Computed values

Formula, System, Method, Remark, Result
C in-diffusion at Si-terminated tetragonal WSi2(112), "1.2 C atoms/nm², from its most stable site up to 2.15 Å deep to that 2.15 to 4.3 Å deep", r2SCAN+rVV10 on rescaled rev-vdW-DF2 geometries, not checked against measurements; the saddle leads to a state with a displaced host atom, ZPE-uncorrected overall barrier 1.69 eV
Cl/Si(001)-(2×1), "reaction PH3(g) + Cl* → PH2* + HCl(g) (exchange with a surface group; the two bonds swap partners) at a surface Si atom, 2.36 nm² cell", transition-state theory on r2SCAN+rVV10, not checked against measurements, log10 of the reaction rate per free site in s⁻¹ from the gas at 1 Torr and 400 °C -4.0; log10 of the reaction rate per free site in s⁻¹ from the gas at 1 Torr and 600 °C -2.5; log10 of the reaction rate per free site in s⁻¹ from the gas at 1 Torr and 800 °C -1.5; log10 of the reaction rate per free site in s⁻¹ from the gas at 1 Torr and 1000 °C -0.8
"hydroxylated wurtzite ZnO(0001), with 5.6 bridging OH per nm²", "Ga atom (in C2H6Ga; bonded to 2 C, and to 2 O of the surface) of the adsorbed product of the step O-H* + GaMe3 → O-GaMe2* + CH4, coverage 0.92 per nm²", HSE06 ΔSCF on r2SCAN+rVV10 geometries, "its lab check passed, but had no case like this; the slab has an unscreened polarization field; the slab's own field lowers the top's lines by roughly 0.2 eV against the substrate's; its calibration, in a metal, may not carry over; the product may have lower forms", binding energy Eb of the gallium 2p3/2 level with respect to the vacuum level of the surface without adsorbates (calibrated to one measured line) 1119.72 eV
"Hf(MeCp)2Me(OMe) adsorbed on Ru(0001), with a quarter layer of O in hcp hollows (2×2)", "coverage 0.57 per nm², intact", r2SCAN+rVV10, "at best metastable, as a reacted form is lower in r2SCAN+rVV10", net charge of the adsorbed species by Bader partitioning 0.23 e; Φ(with adsorbate) − Φ(without adsorbate) -1.22 eV
clean C54 TiSi2(001) surface, "Cl atom (bonded to Zr, and to Ti of the surface; Cl-Zr 2.51 Å, Cl-surface Ti 2.45 Å; one of 2 alike) of intact adsorbed ZrCl4, coverage 0.64 per nm²", r2SCAN on r2SCAN+rVV10 geometries, "the thin slab distorts; the surface is metastable, as it has a lower form; partly dissociated, with a bond stretched by over 18%", "Bader charge on Cl in the ground state -0.70 e; QTAIM charge of Cl in the presence of the core hole, including the hole's charge -0.07 e; adsorbate's uptake of Bader electrons in response to core ionisation (overstates the charge transfer) 0.59"
SiH2Cl2 on fluorinated rutile SnO2(110) (4.7 terminal F and 4.7 bridging F per nm²), "coverage 0.78 per nm², intact", r2SCAN+rVV10, "at best metastable, as a reacted form is lower in r2SCAN+rVV10", minimum nonbonded Si(ads)···F(surf) distance 2.91 Å; largest Δr(Si–Cl) upon adsorption 0.015 Å; largest Δr(Si–H) upon adsorption -0.005 Å
LiNbO3-type LiTaO3, "C incorporated on the Ta sublattice, with the pure elements as reservoirs", r2SCAN with HSE06 band edges, not checked against measurements, formation energy (EF = Eg/2) 8.21 eV; defect charge state q (EF at midgap) -1 e
MoS2, "recoiling S atom, 2H polytype, bonded to 3 Mo, 150-atom cell at 0 K, at r2SCAN+rVV10's lattice, kicked about 3° off [000-1], 128° from pointing at a bonded neighbour, on a line that passes 0.2 Å from the Mo atom 4.7 Å ahead", r2SCAN molecular dynamics, -, maximum excursion d_max of the primary knock-on atom (PKA) following a recoil of 6.91 eV 1.64 Å; maximum excursion d_max of the primary knock-on atom (PKA) following a recoil of 7.57 eV 1.81 Å; maximum excursion d_max of the primary knock-on atom (PKA) following a recoil of 8.29 eV 2.41 Å; maximum excursion d_max of the primary knock-on atom (PKA) following a recoil of 9.95 eV 2.44 Å; maximum excursion d_max of the primary knock-on atom (PKA) following a recoil of 11.9 eV 2.64 Å; maximum excursion d_max of the primary knock-on atom (PKA) following a recoil of 14.3 eV 2.79 Å
amorphous SiO2 with an OH coverage of 4.1 nm⁻², "etch step (*O)2SiF2 + H2O(g) → (*O)SiF2(OH) + *OH (H2O breaking the Si-O back bond), at a site where one Si atom starts bonded to F at 1.58, F at 1.58, O at 1.59, O at 1.61 Å, 1.45 nm² cell", r2SCAN+rVV10, "one patch of a glass that a learned potential made; one site of one small amorphous model; the reference surface relaxed to a lower form; the surface is metastable, as it has a lower form", QTAIM charge of the reacting Si atom in the transition state 3.37 e; QTAIM charge of the reacting H atom in the transition state 0.65 e
the gas-phase reaction CoHCl → Co + HCl, -, transition-state theory on r2SCAN-D4//PBE0-D3(BJ), not checked against measurements; the saddle lies below the separated products, base-10 logarithm of the high-pressure limiting rate constant (in s⁻¹) at 200 °C -8.5; base-10 logarithm of the high-pressure limiting rate constant (in s⁻¹) at 300 °C -4.4; base-10 logarithm of the high-pressure limiting rate constant (in s⁻¹) at 400 °C -1.5
amorphous In-Ga-Zn-O (In:Ga:Zn = 3:1:1), "12 O atoms (those within 4 Å of the defect) at an O vacancy holding one H (charge +1; as H on metal; the missing O was bonded to 2 In and 1 Ga; nearest metals Ga at 1.6 Å, In at 2.2 Å, In at 2.6 Å, In at 3.2 Å and In at 3.6 Å)", r²SCAN, "not checked against measurements; a learned potential made the glass; without the cell's charged background, about 0.2 eV higher per unit of positive charge", "mean O 1s binding energy shift in the initial-state approximation, relative to the same atoms without the defect 0.13 eV"
the gas-phase reaction TiCpH(OMe)2 → TiCp(OMe) + MeOH, -, PBE0-D3(BJ), not checked against measurements; the saddle lies below the separated products; the products need a change of spin, Δ‡H at 298 K (one step) 214.6 kJ mol⁻¹; one-step entropy change on activation at 298 K and 1 bar 17 J/(mol K)